1. Al(Me-AMD)(CH$_{3}$) adsorbed on Al/Ru-terminated RuAl(110), Me-amd: N,N'-dimethylacetamidinate: rev-vdW-DF2 d$_{min}$(Al–Ru), adsorbate Al to surface Ru 2.51 Å, d$_{min}$(Al_ads-Al_surf) 3.01 Å, d$_{min}$(N–Ru), adsorbate N to surface Ru 2.30 Å, longest aluminum-carbon bond length in the adsorbate 2.43 Å, longest aluminum-nitrogen bond length in the adsorbate 2.03 Å, longest carbon-nitrogen bond length in the adsorbate 1.47 Å